First-principles data

monoclinic GaAl7N8 in Cm, no. 8, K on the Al site (KAl), an ordered alloy, on the 2a site with 4 N neighbours at a mean 1.90 Å by HSE06 (remark: a lower state may be missing; the host's gap may be too narrow) => acceptor level (0/-) above Ev 1.57 eV, acceptor level (0/-) below Ec 3.66 eV, double acceptor level (-/2-) above Ev 2.18 eV, double acceptor level (-/2-) below Ec 3.05 eV
SiC (polytype 4H, P63mc) with 7.6×10²⁰ cm⁻³ of Bi impurities at 1.56% occupancy of the C sublattice, periodic array of neutral dopants, site beside 4 Si (hexagonal), at the undoped r2SCAN lattice, site symmetry 3m, no spin-orbit coupling by TASK on r²SCAN geometries (remark: the same calculation in HSE06 missed its lab check; another form is close in energy, and other methods may prefer it) => rigid-band optical mass m*_opt along c of the undoped crystal at matched electron density 0.497 m_e, conductivity effective mass perpendicular to c (pristine host, rigid-band model, same electron density) 0.373 m_e
gaseous Nb(iPr)F4, name: tetrafluoro(isopropyl)niobium by B2GP-PLYP-D3(BJ)//ωB97X-D3(BJ) (remark: not checked against measurements) => ionisation energy (vertical) 10.21 eV, first adiabatic ionization energy 9.00 eV, EA_vert 0.89 eV, EA_ad 1.55 eV, vertical electron detachment energy of the anion 2.04 eV
otherwise H-covered C(001)-2×1 (diamond), reaction CH3* + H* → CH4(g) (recombinative desorption) at the two atoms of one dimer (C-CH3 and C-H), 1.01 nm² cell by ωB97M-V//r²SCAN+rVV10 (remark: r2SCAN+rVV10 missed its lab check on barriers; a higher saddle may lie on the way; the saddle covers only part of the step) => reaction barrier 4.53 eV, reverse barrier from the adsorbed products 1.52 eV
(101)-oriented alpha-cristobalite SiO2 with 4.9 Q3 Si-OH surface sites per nm², those unreacted O-H bonds that were held in place (5 per cell) around the step O-H* + HfCp(NMe2)3 → O-Hf(NMe2)3* + CpH, 1.6 nm² cell by finite-field PBEsol (remark: not checked against measurements; the product may have lower forms; each bond is taken as a local mode) => total IR intensity of their stretching modes after the reaction step (electric field normal to the surface) 40 km/mol
orthorhombic HfO2 in Pca2_1, no. 29, H–Ti defect pair (H_i–Ti_Hf), charge 0, C1 symmetry, local vibrational mode: the 2nd highest of 3, a bend or wag of H across its bond to O by RPBE at r²SCAN's lattice => harmonic frequency ω 858 cm^-1
amorphous In-Ga-Zn-O (In:Ga:Zn = 3:2:1), O atom (bonded to 3 In and 1 Ga; 2.49 Å from the defect) at an O vacancy (charge 0; the missing O was bonded to 2 In, 1 Ga and 1 Zn; nearest metals In at 1.7 Å, Ga at 1.8 Å, Zn at 2.2 Å, In at 2.4 Å and In at 3.4 Å) by r2SCAN (remark: not checked against measurements; a learned potential made the glass; with the core hole its sign may differ) => initial-state O 1s core-level binding energy shift relative to the O average in the defect-free film 0.28 eV, initial-state contribution to the O 1s binding energy shift, referenced to the same atom with no defect present 0.36 eV
corundum (Al2O3), N–C defect pair (NO–CO), charge +2, C1 symmetry, local vibrational mode: the 2nd highest of 2 by r2SCAN (remark: may lie within the host's longitudinal optical band) => kinetic energy distribution (KED) fraction for the N atom in the defect 0.46, kinetic energy distribution (KED) fraction for the C atom in the defect 0.18, squared amplitude of the normalised mass-weighted eigenvector on one O atom at a distance of 1.53 Å from the defect C 0.09, squared amplitude of the normalised mass-weighted eigenvector on one Al atom at a distance of 1.92 Å from the defect N 0.02, vibration angle of the defect's N atom with respect to the c-axis 58 deg
second transition state in the aqueous cleavage of the Si-Cl bond of Si(SiH3)3-Cl (a cluster model of silicon after a halogen's etch) by water, 4 further explicit waters, in pure water, associative path; at this point: Si-Cl breaks and H transfer by B3LYP-D4/C-PCM => Si-Cl bond distance (bond to the leaving group) 2.768 angstrom, absolute value of the imaginary frequency 555 cm^-1
C-type Y2O3, vanadium on the Y site, charge +2, on the Y site with 6 O at 2.25 to 2.33 Å by r2SCAN => average net Bader charge of 4 oxygen atoms at a distance of 1.8 Å from the defect centre -1.20 e, average net Bader charge of 2 oxygen atoms at a distance of 2.6 Å from the defect centre -1.42 e, average net Bader charge of 2 yttrium atoms at a distance of 3.6 Å from the defect centre 2.20 e, average net Bader charge of 4 yttrium atoms at a distance of 3.7 Å from the defect centre 2.21 e, average net Bader charge of 4 yttrium atoms at a distance of 3.9 Å from the defect centre 2.21 e, average net Bader charge of 2 yttrium atoms at a distance of 4.0 Å from the defect centre 2.20 e
HF2⁻ attack on a GeH2(SiH3)-SiH3 cluster representing SiGe with Ge–Si bond rupture in aqueous medium, 2 further explicit waters, etchant at 1 mol/L, direct path with no adduct by r²SCAN-D4/SMD//B3LYP-D4 (remark: this method missed its lab check; ωB97M-V's barriers for Ge and SiGe are far above those from measured etch rates) => largest free energy barrier at 25 °C measured from the reactants or any preceding minimum 153.7 kJ/mol, log10 of the per-bond transition state theory rate in s⁻¹ at 25 °C in 1 M etchant -14.1
amorphous Ga-Zn mixed oxide with a molar Ga-to-Zn ratio of 1:2, O atom (bonded to 1 Ga and 3 Zn at 1.83 to 2.26 Å), defect-free, quenched sample 4 by r2SCAN (remark: such values missed their lab check; a learned potential made the glass; the sign means little, as η is near 1) => ¹⁷O quadrupole coupling constant (C_Q) 3.77 MHz, η (EFG) 0.90
cubic In2O3, H–C defect pair (H_i–C_O), net spin 1 μB at charge +2 and 0 μB at charge +1 by DD-r²SCAN (remark: it has rearranged away from the named sites; one charge is never the lowest (negative U); a lower electronic state was found; such barriers missed their lab check, and real ones can be far lower) => Eb,n (classical, CC diagram, q = +2 before capture) 0.02 eV, Marcus barrier for electron capture in charge state +2 0.01 eV
Zn-doped Σ5 (310)[001] symmetric tilt grain boundary of bcc W, one solute atom per 0.79 nm² by PBEsol (remark: only its sign in r2SCAN was checked against measurements) => Rice-Wang strengthening energy per solute atom (positive = strengthening, negative = embrittling), solute in its most stable site on either fracture surface -1.86 eV
second transition state in the aqueous cleavage of the Si-N bond of Si(CH3)2(NH2)-NHSiH3 (a cluster model of SiCN) by HO2⁻ (keeping its O-O bond), 3 further explicit waters, etchant at 1 mol/L, associative path; at this point: Si-N breaks and H transfer by ωB97M-V/SMD//B3LYP-D4 => Wiberg index of the scissile Si–N bond to the leaving group 0.43, charge of the central Si in Knizia's intrinsic atomic orbital scheme 1.55 e, intrinsic atomic orbital (IAO) charge of the departing nitrogen -1.03 e
NiCp2 adsorbed on bare Mo(110), coverage 0.89 per nm², intact by r²SCAN+rVV10 (remark: partly dissociated, with a bond stretched by over 18%; at best metastable, as a reacted form is lower in r2SCAN+rVV10) => Bader net charge on the adsorbed molecule or its fragments -2.15 e
gaseous FeCpH(CO)2, name: dicarbonyl(cyclopentadienyl)hydridoiron by binary-encounter-Bethe (BEB) theory on G0W0 levels//ωB97X-D3(BJ) (remark: not checked against measurements) => Maxwell-averaged electron ionisation rate coefficient ⟨σv⟩ at Te = 2 eV 6.4e-16 m³/s, Maxwell-averaged electron ionisation rate coefficient ⟨σv⟩ at Te = 3 eV 4.4e-15 m³/s, Maxwell-averaged electron ionisation rate coefficient ⟨σv⟩ at Te = 5 eV 2.7e-14 m³/s, Maxwell-averaged electron ionisation rate coefficient ⟨σv⟩ at Te = 10 eV 1.4e-13 m³/s
cubic Ga7AlAs8 in F-43m, no. 216, interstitial F (F_i), an ordered alloy by HSE06 (remark: a lower state may be missing; this method missed its lab check) => highest stable charge state 1 e, minimum stable charge state -1 e
Ni segregated to the coincidence interface between Mo(110) and TiN(001), substituting for Mo 1.1 Å from the interface plane, one solute atom per 0.84 nm², matched at 12:10 surface cells, rotated by 26.2°, TiN strained by -1.9% and -4.1% by r2SCAN (remark: not checked against measurements; an idealized interface, with no sites tried inside the TiN) => E_seg relative to a substitutional site in bulk Mo (negative if bound) -0.95 eV
amorphous Ga-Zn oxide (Ga:Zn = 2:1), Ga atom (bonded to 4 O at 1.79 to 1.90 Å), defect-free, quenched sample 4 by r2SCAN (remark: such values missed their lab check; a learned potential made the glass) => ⁷¹Ga NMR quadrupolar coupling parameter C_Q -23.5 MHz, η (EFG) 0.23
Si0.5Ge0.5(100)-(2×1), with one H on each dimer atom, then modified (H replaced by Cl: 3.3 per nm²), recoil ejection of SiCl from the surface, kick along the outward normal to the group SiCl as a whole, which has 2 Si-Si and 1 Si-Ge bonds to the surface and whose Si lies 2.00 Å below the highest atom, 1.22 nm² cell at 0 K, one trajectory after a recoil of 9.558 eV by r²SCAN molecular dynamics => ΔPE at 108.08 fs 7.08 eV, ΔPE at 134.48 fs 7.30 eV
bare cubic TaN(100), distorted, surface Ta atom (bonded to 5 N, and to Cl and Ta of the adsorbate; 0.5 Å below the adsorbate-free surface's top heavy atom; one of 2 alike) beside intact adsorbed TaCl5, coverage 0.65 per nm² by r²SCAN+rVV10 (remark: the thin slab distorts; the surface is metastable, as it has a lower form) => shortest Ta–N bond length 2.22 angstrom, maximum Ta–N bond length 2.34 angstrom, distance from surface Ta to the bonded Cl atom of the adsorbate 2.44 angstrom, Ta–Ta bond length to the adsorbate 2.83 angstrom
cubic BN (F-43m) with Sn on 3.12% of the B sites (2.7×10²¹ cm⁻³), periodic array of neutral dopants, at the undoped r2SCAN lattice, no spin-orbit coupling by HSE06 on r²SCAN geometries (remark: not checked against measurements) => Fermi level relative to the conduction band minimum in the rigid-band model of the undoped host with the same number of electrons 0.762 eV, density of states at the Fermi energy for a rigid-band model of the pristine host with equal electron density 5.7e+21 per eV per cm³
c-BAs, Be on the B site (BeB), in its lowest form at each charge by HSE06 (remark: not checked against measurements) => ΔE_form at ε_vol = -1.5% (hydrostatic), q = -1, EF at VBM 73 meV, ΔE_form at ε_vol = +1.5% (hydrostatic), q = -1, EF at VBM -74 meV, E_form(ε_biax = -2%) − E_form(ε_biax = 0), (001) plane, q = -1, EF = EV 34 meV, E_form(ε_biax = +2%) − E_form(ε_biax = 0), (001) plane, q = -1, EF = EV -348 meV, formation energy relative to the unstrained crystal at -1% strain under [110] uniaxial stress, charge -1, Fermi energy at the valence band edge -35 meV, formation energy relative to the unstrained crystal at +1% strain under [110] uniaxial stress, charge -1, Fermi energy at the valence band edge -85 meV
CHNH* → CH* + NH* step on a mixed Al/Ni-terminated NiAl(110) slab carrying 5.3 co-adsorbed Al(CH3) per nm², 0.94 nm² cell by harmonic transition-state theory on rev-vdW-DF2 (remark: this method missed its lab check on clean surfaces' barriers) => log10 k_fwd (s⁻¹) at 200 °C 0.2, log10 k_fwd (s⁻¹) at 300 °C 2.5, log10 k_fwd (s⁻¹) at 400 °C 4.1
an Al vacancy near the interface of Al2O3 on Al0.25Ga0.75N(0001), 3.4 Å into the Al0.25Ga0.75N from interface 1, the Ga face, (0001), of Al0.25Ga0.75N against Al2O3, at a site bonded to 4 N by HSE06 (remark: one site in one model; the defect moves or rebonds away from this site) => total spin magnetic moment (q = +2) 1 Bohr magnetons, smallest N-N interatomic distance across the vacant site (charge state +2) 1.46 angstrom, largest Hirshfeld-projected spin on any one atom, an N atom, charge state +2 0.63 Bohr magnetons
bare MgO(100), ordered monolayer of the sulfonic acid C18H38O3S (R-SO3H → RSO3* + H*, R = octadecyl, H* on a surface anion) by BEEF-vdW on rev-vdW-DF2 geometries (remark: not checked against measurements; a small difference, which magnifies errors) => grafting energy per additional molecule between grafting densities of 3.25 and 3.79 nm⁻² (negative = favourable) 0.0 eV, grafting energy per additional molecule between grafting densities of 3.79 and 4.55 nm⁻² (negative = favourable) -3.8 eV
180° domain wall on the (010) plane of Pca2_1 Hf0.5Zr0.5O2, with the tetragonal pattern reversed and the polar layers in register, which is locally Pbca, cations ordered in planes that alternate along c, at +2% biaxial strain across the polar axis by LDA on r²SCAN+rVV10 geometries (remark: not checked against measurements) => domain wall formation energy per unit area 0.1 mJ/m²
amorphous As2Se3, reaction Se-Se + H2O → Se-OH + H-Se of one molecule with one Se-Se bond, at one 2.31 Å bond picked as typical, with the attacked Se bonded to 1 Se and 1 As, and the leaving Se to 1 Se and 1 As at an angle of 103° to the bond by r²SCAN on r²SCAN+rVV10 geometries (remark: the same calculation in r2SCAN+rVV10 missed its lab check on reaction energies; a learned potential made the glass) => energy of reaction from the separated gas molecule and glass, negative when energetically favored 1.22 eV
4H-SiC, S–O defect pair (SC–OC), 4H polytype, charge +1, spin 1/2, on the hexagonal site of C and the hexagonal site of C, about C1 symmetry, nucleus: Si with 3 C at 1.83 to 1.85 Å and 1 S at 2.17 Å, 4.55 Å from the atom with the most spin by PBEsol on HSE06 geometries (remark: probably depends on the cell's size; sensitive to the k-mesh) => net unpaired spin inside the atomic Voronoi polyhedron 0.012 electrons
a single Al adatom on Al(111) under 1.5% of biaxial compression by r²SCAN+rVV10 => shortest adatom–Al bond length at the saddle point of the hop with the lowest activation energy 2.62 angstrom, vertical distance above the clean surface's outermost atom at the saddle of the minimum-barrier hop 1.99 angstrom, Hirshfeld spin moment (absolute value) of the diffusing adatom at the top of the lowest hopping barrier 0.00 Bohr magnetons
short-circuited W(110)/ZrO2(001)/W(110) capacitor with a polar Pca2_1 film, 8 cation planes thick, bcc W strained to fit the film, abrupt single-domain model, polarization counted from cubic fluorite, with 1/2 O removed and 1/2 F added for each outermost cation at its top interface, polarized away from the top interface by RPBE on r²SCAN+rVV10 geometries (remark: not checked against measurements) => change in conduction band offset at the top electrode relative to the stoichiometric interface -0.17 eV